ordered CrTe0.75Se1.25 (R3, no. 146) | DFT (PBEsol) | bulk modulus: 83 GPa
MgBe2ZnS4 (P-42m, no. 111) | DFT (PBEsol) | bulk modulus: 80 GPa
ScRhCu4 (F-43m, no. 216) | PET-OMAD-S (machine-learned potential) | bulk modulus: 156 GPa
Li2BaZrO4 (I-42m, no. 121) | MACE-MPA-0 (machine-learned potential) | bulk modulus: 64 GPa
Cu2MnSnTeSe3 (Cm, no. 8) | SevenNet-0 (machine-learned potential) | bulk modulus: 48 GPa
Rb2PdAsP (P21/m) | DFT (PBEsol) | bulk modulus: 22 GPa
Cd3ZnSeTe3 (Cm, no. 8) | DFT (PBEsol) | bulk modulus: 45 GPa
In2Ga2AlAs5 (I-4m2, no. 119) | PET-OMat-S (machine-learned potential) | bulk modulus: 56 GPa